Simulation summary

## decomposition of adsorbed Rh(Me-amd)(CO)2 into Rh(CH3NC(CH3)NCH2)(CO)2* plus H* on rhodium ((111) facet) preloaded with 6.4 CH3 per square nanometre, 1.57 nm² cell, Me-amd: N,N'-dimethylacetamidinate
r2SCAN+rVV10//rev-vdW-DF2 results
remark: the same calculation in rev-vdW-DF2 missed its lab check on clean surfaces' barriers; any barrier to entering the layer is left out; the slab's lower magnetic state isn't used
energy of the transition state relative to the gas-phase reactant: -2.01 eV

## IrCl(CO)3* dissociation into IrCl(CO)2* and CO* on Ir(111) with 5.8 preadsorbed CH3 per nm², 1.03 nm² of surface per periodic cell
r2SCAN+rVV10//rev-vdW-DF2 results
remark: the same calculation in rev-vdW-DF2 missed its lab check on clean surfaces' barriers; the saddle has no imaginary mode on a rigid slab; the layer rearranges into a higher form than its reference, and a lower one may exist
energy of the transition state relative to the gas-phase reactant: -2.62 eV
energy of the transition state less that on the clean surface, both relative to the gas: 1.31 eV